Calculated properties

Calculations on TiZrGe (I4/mmm) with HSE12s yield a mean atomic volume of 18.0 Å³/atom.
With DFT-PBEsol, we obtain for ordered Mg0.25Cd0.25Zn0.5Te0.25Se0.75 (Cm) a mean atomic volume of 26.1 Å³/atom.
With DFT-r2SCAN, we obtain for IrTi2Si3 (P4/mmm) a mean atomic volume of 14.0 Å³/atom.
With DFT-PBEsol, we obtain for AlRu3Ta2 (P4/mmm) a mean atomic volume of 14.7 Å³/atom.